compound  space group  system  method  remark  result
Pd5Au2Sb  I4/mmm  -  DFT (PBEsol)  -  mean density of states in a window of roughly ±0.2 eV centred on E_F 0.433 states/eV per atom; isotropic shear modulus μ (Hill approximation) 45.10 GPa; VRH-averaged elastic modulus E 125.1 GPa; second-order elastic constant C11 233.3 GPa; second-order elastic constant C12 145.5 GPa; second-order elastic constant C13 172.2 GPa
cubic MoCr4Ir  F-43m, no. 216  neutral antisite Ir on the Cr sublattice, 24-atom simulation cell  DFT (r2SCAN)  -  mean density of states in a window of roughly ±0.4 eV centred on E_F 0.853 states/eV per atom
orthorhombic AuInTe2  Pccm, no. 49  -  PBEsol+D4  doubtful: it relaxed to a cell whose proportions differ from the given one's by over 8%; without LO-TO splitting  maximum zone-center phonon frequency (no LO-TO splitting) 199 cm^-1
Hg3S2Se  Cc  (010) surface, 6.3 Å film  rMS-RPBEl  -  EA 4.36 eV
monoclinic Ca3Ag2Ge4  C2/m, no. 12  (0 1 0)-oriented surface, t_film = 8.7 Å  DFT (PBEsol)  -  mean NN distance 2.678 Å; slab thickness between the outermost nuclei 6.692 Å; minimum interatomic distance 2.479 Å
InAu2Bi  Pm  neutral Au interstitial, 24-atom cell, from the pure elements  DFT (r2SCAN)  -  ΔE_f 0.68 eV
1T-VTe2  P-3m1  Ta substituting for V, 1 in 9  BEEF-vdW  doubtful  total spin moment m_s of the cell 10.31 μB
rhombohedral Ca4N2ClI  R-3m, no. 166  (11-20)-oriented surface, t_film = 3.7 Å  DFT (PBEsol)  -  E_surf 0.56 J/m²
tetragonal MoCo2Al  P4/mmm, no. 123  (1 1 0)-oriented surface, t_film = 7.6 Å  DFT (PBEsol)  -  E_surf 2.93 J/m²
monoclinic In4Bi  C2/m, no. 12  (0 1 0)-oriented surface, t_film = 7.0 Å  rMS-RPBEl  doubtful  vacuum work function 3.87 eV
SrAuP  P213  -  DFT (PBEsol)  -  calculated largest gap near E_F 0.533 eV; calculated highest occupied to lowest unoccupied eigenvalue gap 0.533 eV
monoclinic In5Sn2  C2/m, no. 12  (0 0 1)-oriented surface, t_film = 7.4 Å  DFT (r2SCAN)  doubtful  mean density of states in a window of roughly ±0.2 eV centred on E_F 0.500 states/eV per atom